DFT results

[r²SCAN] alpha-HMnO2: magnetic moment = 0.0 μB/atom
[PBE] Ca1 O6 Ru2 Sr1 in I-42m, no. 121, +3% strain applied along the [100] axis: magnetic moment = 0.4 μB/atom
[PBEsol] CaMgMn2Bi4 in Pmm2, at 6 GPa: magnetic moment = 0.0 μB/atom
[PBE] Fe2 Mn3 Ni5 in P4/mmm, no. 123, +0.75% biaxial strain parallel to (001): magnetic moment = 2.0 μB/atom